Simulation summary

In experiments on unstrained MgO (periclase, Fm-3m), the refractive index is 1.73 (single crystal, visible). In experiments on unstrained MgO (phase not stated), the electronic permittivity is 2.95 (optical frequencies). MgO (space group #156) (+3.6% shear strain between [1-100] and [11-20]) was studied in HLE16, where its average high-frequency dielectric constant equals 2.461 and its orientationally averaged refractive index in the long-wavelength limit equals 1.569.
Within DD-r2SCANH, K2NiF4-type Ba2SnO4 (+4.5% uniaxial strain along [100]) is found to have a computed band gap of 5.12 eV.